First-principles data

[r2SCAN+rVV10] SrPtS2O (space group No. 63): electron band mass = 0.59 m_e
[DFT (r2SCAN)] Mg4WTe3O16 (space group No. 5), (001) in-plane biaxial strain of -1%: electron band mass = 0.59 m_e
[DFT (r2SCAN)] LiLa2NbO6 (space group No. 14), uniaxial strain ∥ [001]: +1%: electron band mass = 2.15 m_e
[DFT (r2SCAN)] CoIn2TiO6 (space group No. 146), (0001) in-plane biaxial strain of +1.5% (remark: doubtful: the result may have an error that comes from the set-up or the analysis): electron band mass = 0.56 m_e
[DFT-PBEsol] vacancy-ordered double perovskite Cs2TeBr6 (space group Fm-3m), -0.75% uniaxial strain along [001]: electron band mass = 0.39 m_e
[HSEsol] Cs2NiF4 (space group No. 139): electron band mass = 5.01 m_e
[DFT-PBEsol] Ba2HfSnS6 (space group No. 31): electron band mass = 0.31 m_e
[DFT-PBEsol] Mg2Hg2ZnTe5 (space group R3m), R3m order with 12% unlike pairs: electron band mass = 0.06 m_e
[LDA+SOC] CTe2 (space group P42/mnm): electron band mass = 0.79 m_e
[DFT (LDA)] Li2NbVTe4 (space group No. 187): electron band mass = 1.00 m_e
[DFT (r2SCAN)] nickel tantalate (space group No. 113): electron band mass = 2.19 m_e
[hybrid DFT (HSE06)] IrSbP (space group No. 14), (001) in-plane biaxial strain of +0.8% (remark: doubtful): electron band mass = 0.41 m_e
[DFT-PBEsol] Pb2ZrSnO6 (space group No. 6): electron band mass = 0.45 m_e
[rev-vdW-DF2] LiH3O2 (space group No. 12): electron band mass = 0.56 m_e
[DFT (r2SCAN)] MgMnO3 (space group No. 63) (remark: not the ground state; doubtful): electron band mass = 2.18 m_e
[DFT (r2SCAN)] CsTaAs2O8 (space group No. 12): electron band mass = 1.02 m_e
[PBEsol+D3] Ca4Cd2As2BiSb (space group No. 8): electron band mass = 0.09 m_e
[HSE06+D3] silicon(IV) fluoride (space group No. 15): electron band mass = 0.64 m_e
[DFT (LDA)] NaCl-type baria, +1.5% shear deformation between [001] and [110] (remark: doubtful): electron band mass = 0.46 m_e [experimental value: unstrained BaO (phase not stated): electron mass 0.86 m_e (500 to 700 K, polaron, Hall mobility)]
[DFT-PBEsol] Ba2MgAs2 (space group No. 72): electron band mass = 0.28 m_e
[GLLB-SC] indium(II) sulfide (space group No. 58): electron band mass = 0.39 m_e [experimental value: electron mass 0.4 m_e (orthorhombic)]
[DFT-PBEsol] Mg2La3LuO8 (space group Amm2): electron band mass = 0.54 m_e
[DFT (r2SCAN)] C4H7I2NTe2 (space group No. 9), uniaxial strain ∥ [001]: +3.6% (remark: doubtful): electron band mass = 2.83 m_e
[rev-vdW-DF2] S (space group C2/c), +1.5% biaxial strain in the (100) plane: electron band mass = 0.71 m_e